Calculated properties

compound & space group & theory & result \\
\hline
Fe2ScSbS5 & P-1 & r2SCAN+rVV10 & total magnetic moment per atom 0.00 μB/atom \\
BaLaNbO5 & P4/nmm & DFT (r2SCAN) & calculated smallest direct gap 4.41 eV \\